{"formula": "H in a subsurface interstitial site of stepped Mo(321)", "case": "1.8 H atoms/nm², most stable site up to 2.15 Å deep", "xc": "RPBE on rescaled rev-vdW-DF2 geometries", "remark": "the same calculation in rev-vdW-DF2 missed its lab check on pure metals", "E_abs = E(host + H) − E(host) − ½ E(H2, gas) [eV]": 0.69, "E − E(H on surface) [eV]": 1.35}
{"formula": "subsurface interstitial O under the Rh(111) surface", "case": "1.8 O atoms/nm², most stable site up to 2.15 Å deep", "xc": "BEEF-vdW on rescaled rev-vdW-DF2 geometries", "remark": "the same calculation in rev-vdW-DF2 missed its lab check on pure metals", "E_abs (O reference: H2O(g) − H2(g), exothermic if < 0) [eV]": 3.09, "E − E(O on surface) [eV]": 2.73}
{"formula": "interstitial F in the subsurface of Si-terminated CoSi2(111)", "case": "2.0 F atoms/nm², most stable site 2.58 to 5.16 Å deep", "xc": "BEEF-vdW on rescaled rev-vdW-DF2 geometries", "remark": "the same calculation in rev-vdW-DF2 missed its lab check on pure metals; the thin clean slab is slightly more stable with its upper planes slid", "ΔE_abs(F) vs. HF(g) − ½ H2(g) (< 0 exothermic) [eV]": 2.71, "E − E(F on surface) [eV]": 3.89}